Simulation summary

| formula | case | functional | remark | segregation energy from the same defect in bulk Al3Sc (negative if bound) [eV] |
|---|---|---|---|---|
| diffusion of the Sc vacancy along the coincidence interface of Al3Sc(111) with N-terminated WC-type TaN(0001) | matched at 1:4 surface cells, rotated by 0°, TaN strained by -1.6% and -1.6% | DFT-PBEsol | the same calculation in r2SCAN missed its lab check; an idealized interface | -0.50 |
| diffusion of the Al self-interstitial along the Σ11 (113)[1-10] symmetric tilt grain boundary in L12 Al3Sc | - | DFT-PBEsol | not checked against measurements | -1.48 |
| diffusion of the Sc self-interstitial along the coincidence interface of Al3Sc(111) with Ti-terminated TiN(111) | matched at 1:4 surface cells, rotated by 0°, TiN strained by -3.4% and -3.4% | DFT (r2SCAN) | this method missed its lab check; an idealized interface; the defect's lowest form includes an antisite, and might come apart | -0.48 |
| diffusion of the Al self-interstitial along the coincidence interface of Al3Sc(111) with two sheets of graphene | matched at 3:16 surface cells, rotated by 30°, graphene strained by 1.8% and 1.8% | rev-vdW-DF2 | the same calculation in r2SCAN missed its lab check; an idealized interface | -2.56 |